Crystal & Symmetry & Theory & Computed smallest direct band-gap energy Eg,dir [eV] & Computed Eg^SOC [eV] & Density ρ [g/cm³] & ΔE vs. competing phases [meV atom⁻¹] \\
\hline
Tl2CdGeTe4 & I-42m & HSE06+D3 & 0.45 & 0.26 & 7.74 & -20 \\